DFT results

| crystal | space group | system | functional | remark | result |
|---|---|---|---|---|---|
| C2 Si1 Ti1 | P6$_3$mc, #186 | (10$\bar{1}$0) plane strained biaxially by -3% | PBEsol on HSE06 bands with spin–orbit coupling | doubtful | electron mobility averaged over all directions at 300 K 358.2 cm²/Vs; average electron mobility μ$_e$ parallel to the strain plane at 300 K 286.4 cm²/Vs; out-of-plane electron mobility at 300 K under in-plane strain 501.9 cm²/Vs |
| antifluorite Rh$_2$As | - | - | MACE-MPA-0 (machine-learned potential) | - | lowest ω$_{opt}$(Γ) (< 0 if imaginary) 219.6 cm^-1 |
| Ba2 O6 Pb1 Sn1 | C2/m, #12 | - | GGA-PBEsol | - | calculated smallest direct gap 0.596 eV |
| Ca3 F8 Pb1 | Pm$\bar{3}$m, #221 | - | r²SCAN | - | reciprocal of the direction-averaged inverse hole effective mass 2.273 m0; highest Γ-point phonon frequency of the simulation cell 397.1 cm^-1; ΔH$_{mix}$ relative to CaF$_2$ (Fm$\bar{3}$m) and PbF$_2$ (Fm$\bar{3}$m) 19.95 meV per atom |
| Ba2 O6 Se1 Zn1 | Fm$\bar{3}$m, #225 | (001) plane strained biaxially by +1.2% | B1WC | - | calculated smallest direct gap 1.194 eV; strain-induced change in total energy 1.250 meV per atom; average in-plane stress (σ$_{xx}$ + σ$_{yy}$)/2 (tensile > 0) 1.455 GPa |
| Al1 Ce2 O6 Ti1 | R$\bar{3}$, #148 | - | MACE-MPA-0 (machine-learned potential) | doubtful: the cell is unstable against strain in DFT | single-crystal elastic constant C44 69.83 GPa; polycrystalline Poisson's ratio ν (Hill average) 0.347; longitudinal sound speed in the polycrystalline material 6.326 km/s; S-wave velocity of the polycrystalline material 3.063 km/s; Debye temperature Θ$_D$ from the average sound velocity 454.0 K |
| In4NAs3 | R3m | -2.4% biaxial strain in the (0001) plane, other dimensions held | HSE | - | DOS within ~0.2 eV of E$_F$ 0.063 states/eV per atom; strain-induced change in total energy 14.23 meV per atom; average in-plane stress (σ$_{xx}$ + σ$_{yy}$)/2 (tensile > 0) -3.986 GPa |
| LaHAt2 | P63/mmc | - | TASK | - | reciprocal of the direction-averaged inverse hole effective mass 1.252 m0 |